La5PSb4 (I4/mmm), (001) plane strained biaxially by +1.2% | PET-OMat-S (machine-learned potential) | cell volume per atom 34 Å³ per atom
lead zinc tin sulfide PbZn2SnS4 (Pmmm) | r²SCAN | cell volume per atom 21 Å³ per atom
intermetallic HgCu5 (P-62m) | r2SCAN+D4+SOC | cell volume per atom 13 Å³ per atom
intermetallic CaAu4In2 (I4/mmm) | PET-OMAD-S (machine-learned potential) | cell volume per atom 20 Å³ per atom